With HSE06, we obtain for an O vacancy in a sandwich of amorphous HfO2 between TiN(001) electrodes (distance to the outermost electrode plane 2.0 Å, interface 1, neighbours: 2 Hf, 1 Ti, sheet density 8.6×10¹³ cm⁻²) (remark: one site in one model; not checked against measurements) a formation energy at the electrode's Fermi level (against O2 molecules) of 5.72 eV, a scavenging energy to move this site's O into the electrode (negative if favourable) (between the electrode's inner atoms) of 7.38 eV, a scavenging energy to move this site's O into the electrode (negative if favourable) (in a vacancy of N that the electrode already has) of 1.69 eV and an energy to move this site's O to the nearer interface (negative if favourable) of 1.72 eV.
Calculations on oxygen vacancy in a metal-insulator-metal structure with amorphous Al2O3 and Mo(110) electrodes (7.3 angstrom from the electrode's outer atomic plane at interface no. 2, inside non-crystalline Al2O3, bonding partners 3 Al, 8.9×10¹³ per square centimetre) with r2SCAN (remark: one site in one model; not checked against measurements) yield a formation energy at the electrode's Fermi level (against O2 molecules) of 6.14 eV, a scavenging energy to move this site's O into the electrode (negative if favourable) (between the electrode's inner atoms) of 5.39 eV and an energy to move this site's O to the nearer interface (negative if favourable) of 2.25 eV.